α-quartz SiO2(10-10) with 7.6 vicinal silanols per nm², band of the torsion of OH bonded to Si (mixed with the motion of the slab's own bonds; skeletal bend at Si bonded to four O; 5 modes per cell), A_cell = 1.3 nm²
functional: r2SCAN+rVV10
remark: such values missed their lab check in r2SCAN+rVV10; less sure, as it couples to atoms that were held
intensity-weighted average harmonic wavenumber: 790 cm^-1